[r2SCAN+rVV10] wurtzite-structure AlN containing 8.33 at.% magnesium and 8.33 at.% silicon relative to total cations, (0001) film at +1% biaxial strain, one quasi-random Al40Mg4Si4N48 cell: mean bond length of Si = 1.786 Å